Calculations on the Al(CH3CH(CH2)CH3)Cl fragment adsorbed on the (111) surface of Al3Sc terminated by both aluminum and scandium with RPBE//rev-vdW-DF2 (remark: the same calculation in rev-vdW-DF2 missed its lab check) yield an E_form using solid Al and CH4, HCl and H2 gases as references of 1.51 eV.

With r2SCAN-D4//ωB97X-D3(BJ), we obtain for the gas-phase DI process e⁻ + PtBr2(CO) → 2e⁻ + PtBr2⁺ + CO (remark: not checked against measurements; a ground state's spin is unsure) a 0 K thermochemical threshold energy of 11.84 eV.

With HSE06 on r2SCAN geometries, we obtain for an O atom (bonded to 1 In and 3 Zn at 1.97 to 2.09 Å) in a-InGaZnO4 (non-defective cell, melt-quench realization 1) (remark: such values missed their lab check; a learned potential made the glass; the sign means little, as η is near 1) a ¹⁷O NMR quadrupolar coupling parameter C_Q of -2.31 MHz.

With optB88-vdW//rev-vdW-DF2, we obtain for the formation of Rh(acac)* and acac* from Rh(acac)2* on Rh(111) (acac: acetylacetonate) (remark: this method puts whole depositions too far uphill) a ΔrE for separately adsorbed species of 0.78 eV.

With binary-encounter-Bethe (BEB) theory on Hartree-Fock orbitals with an ωB97M-V threshold, we obtain for gaseous ZrCl2(OiPr) (name: dichloro(isopropoxo)zirconium) (remark: not checked against measurements; Hartree-Fock's electronic state may differ from DFT's) an electron-impact ionisation rate coefficient for Maxwellian electrons at kT = 2 eV of 5.8e-16 m³/s, an electron-impact ionisation rate coefficient for Maxwellian electrons at kT = 3 eV of 3.9e-15 m³/s, an electron-impact ionisation rate coefficient for Maxwellian electrons at kT = 5 eV of 2.5e-14 m³/s and an electron-impact ionisation rate coefficient for Maxwellian electrons at kT = 10 eV of 1.3e-13 m³/s.

With HSE06 hybrid DFT, we obtain for a N self-interstitial (N_{i}) in boron nitride (BN) (F-43m) (charge +1, spin 1, about D2d symmetry, nucleus: B with 4 N at 1.53 to 1.58 Å, 2.51 Å from the atom with the most spin, mean of 4 alike) (remark: in a test radical the isotropic part was over 25% off the all-electron value) a ¹¹B Fermi contact term A_iso of 0.83 MHz and a dipolar hyperfine coupling T of ¹¹B (A∥ = a_iso + 2T) of 0.88 MHz.

With r2SCAN+rVV10//rev-vdW-DF2, we obtain for *CHNH → *CH + *NH on the Si-terminated (112) facet of tetragonal-phase WSi2 (remark: the same calculation in rev-vdW-DF2 missed its lab check; the surface itself rearranges) a forward activation barrier from the adsorbed reactant of 0.83 eV.

Calculations on the reaction MoNI2* → MoNI* + I* on Mo/N-terminated β-Mo2N(001) with harmonic transition-state theory on rev-vdW-DF2 (remark: this method missed its lab check on barriers; the saddle has no imaginary mode on a rigid slab) yield a log10(kf/s⁻¹) at 200 °C of 12.2, a log10(kf/s⁻¹) at 300 °C of 12.2, a log10(kf/s⁻¹) at 400 °C of 12.2 and a log10 of the backward rate constant in site⁻¹ s⁻¹ at 300 °C and unit coverages of 7.5.

Calculations on Cu on Si's site in 4H-SiC (P63mc) (4H polytype, charge -1, spin 1, on the hexagonal site of Si, about C3v symmetry, nucleus: Si with 4 C at 1.82 to 1.90 Å, 3.04 Å from the atom with the most spin, mean of 3 alike) with HSE06 hybrid DFT (remark: not fully relaxed; the isotropic part lacks core polarization) yield a smallest-magnitude principal value of the ²⁹Si hyperfine tensor of -3.48 MHz, a ²⁹Si principal hyperfine coupling constant (intermediate in magnitude) of -3.84 MHz and a silicon-29 hyperfine interaction along the principal axis of strongest coupling of -6.05 MHz.

Calculations on the transition state of the gas-phase protolysis MoOCl4 + HN(CH3)2 → MoO(N(CH3)2)Cl3 + HCl (on the singlet surface) with ωB97X-D3(BJ) yield a length of the Mo-Cl bond being cleaved of 2.90 angstrom, a Mayer bond order of the scissile molybdenum–chlorine bond of 0.41, a length of the H-N bond being cleaved of 1.43 angstrom, a Mayer bond order of the scissile hydrogen–nitrogen bond of 0.23, a r(Mo–N) for the bond being formed of 2.05 angstrom and a MBO of the forming Mo–N bond of 0.80.

Calculations on the reaction [C2H3O2]* + WF6 → F* + [C2H3O2]WF5* at a full inhibitor layer of acetic acid (bound by AcOH + OH* → C2H3O2* + H2O; 5.4 per nm²) on amorphous Al2O3 film surface with an areal OH density of 7.2/nm² (1.11 nm² surface unit cell, gas-phase pressure of 10 Pa) with transition-state theory on optB88-vdW//r2SCAN+rVV10 (remark: not checked against measurements; an unconfirmed saddle; one patch of a glass that a learned potential made; other bonds change too; the product can fall back, so it assumes a further step that takes 1 s; the reference layer relaxed to a lower form; the slab has a lower form; with estimated vibrations) yield a log10 of the net rate per site in s⁻¹ at 250 °C, ignoring competing reactions of -15.7, a log10 of the net rate per site in s⁻¹ at 400 °C, ignoring competing reactions of -15.1 and a log10 of the net rate per site in s⁻¹ at 550 °C, ignoring competing reactions of -14.7.

With transition-state theory on r2SCAN+rVV10, we obtain for H2 adsorbed on amorphous SiO2 with 4.1 OH per nm², carrying the product of O-H* + MoOF4 → O-MoOF3* + HF (1.45 nm² cell, gas at 10 Pa) (remark: not checked against measurements; one patch of a glass that a learned potential made; the slab has a lower form) a log10 of the equilibrium site occupancy (fraction of sites) by the intact molecule at 250 °C, neglecting reactions of -7.0.

With r2SCAN+rVV10//rev-vdW-DF2, we obtain for the reaction MoH2Cp2(g) + 10 H2O2(g) → Mo(s) + 10 CO2(g) + 16 H2(g) (remark: this method missed its lab check, putting depositions too far uphill) a reaction energy from total electronic energies of -26.23 eV, a ΔG_rxn (200 °C, each gas at 1 bar) of -37.46 eV, a ΔG_rxn (300 °C, each gas at 1 bar) of -39.21 eV and a ΔG_rxn (400 °C, each gas at 1 bar) of -40.98 eV.

Calculations on the reaction CO2* → CO* + O* on Ru(0001) precovered with 9.8 CO per nm² (slab area 1.02 × 10⁻¹⁴ cm² per cell) with rev-vdW-DF2 (remark: this method missed its lab check on clean surfaces' barriers; the barrier may be too high, as the path starts above the reactants' lowest state; it binds differently on the clean surface) yield a transition-state destabilisation relative to the clean surface, both energies referenced to the gas (positive = less stable) of 0.46 eV.

With PBE0-D3(BJ), we obtain for the gas-phase reaction WF5(OiPr) → WF5 + OiPr a reactant W-O distance to the leaving group of 1.802 angstrom, a total Wiberg-Mayer bond index to the leaving ligand of 1.16, a k_rel (relaxed force constant) of the bond undergoing dissociation of 494 N/m, a Q_Bader(L), L = leaving ligand, reactant geometry of -0.36 e and a vertical bond dissociation energy, electronic energy only of 511 kJ/mol.

Calculations on gaseous MoH2Cl2⁻ (quartet, anion of: dichlorodihydridomolybdenum) with ωB97X-D3(BJ) yield a charge on the Mo atom from Hirshfeld population analysis (HPA) of 0.25 e, a Hirshfeld atomic charge of each H of -0.18 e, a Hirshfeld atomic charge of each Cl of -0.44 e, a Mo Hirshfeld spin population of 2.68, a Hirshfeld atomic spin population of each H of 0.03 and a Hirshfeld atomic spin population of each Cl of 0.14.

Calculations on rutile-structured TiO2 with Ti-site Hf substitution (1 in 16 f.u.) (stress-free, space group Fmmm, the ideal rutile cell's axes a ≤ b) with DFT-LDA (remark: not checked against measurements) yield a unit cell parameter a of 4.566 angstrom, a length of lattice vector b of 4.566 angstrom, a lattice constant c of 2.938 angstrom, a cell volume divided by the number of formula units of 30.63 Å³ and a max. cell-angle deviation from 90° of 0.1 deg.

With LC-ωPBE-D3(BJ)/SMD//B3LYP-D4, we obtain for the aqueous SiH3-Cl + H2O reaction (Si–Cl cleavage assisted by HF) (associative pathway, 3 additional explicit waters, etchant concentration 1 mol/L) (remark: this method missed its lab check; the change with temperature is unreliable) a log10 of the per-bond transition state theory rate in s⁻¹ at 80 °C in 1 M etchant of 6.7.

With r2SCAN+rVV10, we obtain for a surface O atom (bonded to 2 Zr, and to Mo of the adsorbate; 0.2 Å above the adsorbate-free surface's top heavy atom) beside the adsorbed product of the step MoO2Cl2 → MoO2Cl* + Cl* on bare, unpassivated (-111) surface of the monoclinic polymorph of ZrO2 (adsorbed at a surface density of 0.75 × 10¹⁴ per cm²) (remark: the product may have lower forms) a smallest bond length d(O–Zr) of 2.31 angstrom, a d_max(O–Zr) of 2.43 angstrom and a distance from surface O to the bonded Mo atom of the adsorbate of 1.84 angstrom.

Calculations on a Zn dopant on an In site (ZnIn) in indium nitride (InN) (atoms exchanged with reservoirs of the pure elements) with rev-vdW-DF2 with HSE06 band edges (remark: an unsure finite-size correction; not checked against measurements) yield a defect formation energy with EF halfway between the VBM and CBM of 1.58 eV and a lowest-formation-energy charge state at midgap of -1 e.

Calculations on interstitial Cl in VSi2 (P6222) with r2SCAN + defect scattering theory (remark: not checked against measurements; only the initial slope, as a whole at.% may add far less) yield an average residual resistivity per at.% over crystal directions, dilute limit of 95.2 μΩ cm per at.%, a specific residual resistivity along the a axis (dilute limit) of 115 μΩ cm per at.% and a Δρ0,c per at.% in the dilute limit of 56.5 μΩ cm per at.%.

Calculations on HCl adsorbed on fluorinated wurtzite ZnO(10-10), with 11.9 F per nm² (coverage 0.75 per nm², reacted: split into Cl (on Zn) and H (on O), 1 Cl-H bond opened) with ωB97M-V//r2SCAN+rVV10 (remark: not checked against measurements; the surface is metastable, as it has a lower form; other products may be lower) yield an energy change on reactive adsorption of the gas-phase molecule (negative if exothermic) of -1.72 eV.

With PBEsol + Boltzmann transport with a constant mean free path, we obtain for LaCu2Sn2 (P4/nmm) (r2SCAN lattice parameters and atomic positions) (remark: not checked against measurements) a [ρ(B) − ρ(0)]/ρ(0) (orbital, B ⊥ J, mean of three axes, Bλ = 100 T nm) of 4.4 %, a [ρ(B) − ρ(0)]/ρ(0) (orbital, B ⊥ J, mean of three axes, Bλ = 1000 T nm) of 76 %, a longitudinal orbital MR ratio [ρ(B) − ρ(0)]/ρ(0) at Bℓ = 100 T nm, three-axis mean of 2.3 % and a longitudinal orbital MR ratio [ρ(B) − ρ(0)]/ρ(0) at Bℓ = 1000 T nm, three-axis mean of 30 %.

Calculations on Co-doped, O-deficient tetragonal HfO2 (P42/nmc) with Co on 3.12% of cation sites and compensating vacancies on 1.56% of O sites (unstressed, disorder represented by a single Hf31CoO63 quasirandom cell) with r2SCAN+rVV10 yield a crystal volume per cation-sublattice site of 32.97 Å³ and a net spin magnetic moment of the simulation cell, parallel initial spins of 3 μ_B.